When a sheet of AsP3 (Pm) (3 layers) is calculated with r2SCAN meta-GGA (remark: doubtful), the E_vac − E_CBM is 4.12 eV.